First-principles data

- 4H-SiC, Mg-C pair (Mg(Si)–C(i)), 4H polytype, charge +1, spin 1/2, on the quasi-cubic site of Si, about Cs symmetry, nucleus: C with 3 C at 1.52 to 1.66 Å and 1 Mg at 1.91 Å, part of the defect and with the most spin: DD-PBE0 on HSE06 geometries isotropic HFCC for ¹³C 170 MHz, anisotropic ¹³C HFC A_aniso (A∥ = A_iso + 2A_aniso) 53.7 MHz, site spin magnetisation (Voronoi-cell integration) 0.501 electrons